* Ir<sub>2</sub>VMg [Fm-3m]: PBE total magnetic moment per atom 0.24 Bohr magnetons per atom
* Fe2GeO5 [P1], element: Fe: PBEsol+U+V (U and V by linear response) maximum atomic moment m<sub>max</sub> within PBEsol+U+V 3.89 μ_B
* Lu2Sc3Pd5Bi5 [I-4m2]: HSE06 computed energy band gap 0.25 eV
* MnCuK<sub>2</sub>Cl<sub>6</sub> [Pbam]: r²SCAN+rVV10 shear elastic modulus 17 GPa, modulus of elasticity in tension 44 GPa
* CuAgLu<sub>2</sub>Se<sub>4</sub> [P2/m]: r2SCAN enthalpy of formation -1.34 eV atom⁻¹
* AgI<sub>8</sub>Br [P1]: r²SCAN+rVV10 computed energy band gap 0.97 eV
* Mn<sub>2</sub>Ni<sub>3</sub>Mg<sub>5</sub>O<sub>9</sub> [P4/mmm]: r2SCAN largest atom-resolved magnetic moment 3.95 μ_B, μ_0M_s 0.00 T, magnitude of the spin polarization at the Fermi level 0.0 %, E(lowest non-FM order) − E(FM) -39 meV per magnetic atom
* HgCdSe2 [I-42d]: r²SCAN+rVV10 volume per atom 28.7 Å³/atom